Simulation summary

HfO$_{2}$/SiO$_{2}$/Si(001), O atom (bonded to 2 Si at 1.62 Å with an angle of 147°; 3.4 Å from the defect's centre; 2.5 Å into the amorphous SiO2 from the Si/SiO2 interface at the channel's upper face) at a Si dangling bond (backed by two Si and one O) with added NH2 (charge 0; 0.2 Å into the amorphous SiO2 from the Si/SiO2 interface at the channel's upper face) in a stack by DFT-HSE06 (remark: one small model of the interface) → IAO partial charge on O in the ground state -0.93 e